Calculated properties

Compound, Case, Functional, Remark, Shortest Si-Cu contact [angstrom], Shortest Si-Al contact [angstrom], QTAIM (Bader) atomic charge of the Si solute [e], Additional expansion perpendicular to the boundary plane vs. the clean boundary [angstrom]
Si substituting for Al at the Σ5 (310)[001] symmetric tilt grain boundary in θ-CuAl2, areal solute density 2.2 atoms/nm², r2SCAN meta-GGA, may include another fault beside the boundary, 2.46, 2.54, -1.38, -0.02